| Formula | Space group | Functional | Result |
|---|---|---|---|
| Cu$_{2}$Ba$_{2}$TeSF$_{2}$ | P4mm | r²SCAN shifted to the HSE06 gap | refractive index at long wavelengths 2.35; electronic permittivity 5.51; refractive index at 589 nm 2.51; birefringence at long wavelengths 0.129; birefringence at 589 nm 0.198; onset of direct absorption at 1 per μm 2.69 eV |
| Sn$_{2}$CaO$_{4}$ | Imma | r²SCAN | electron effective mass 0.59 m_e |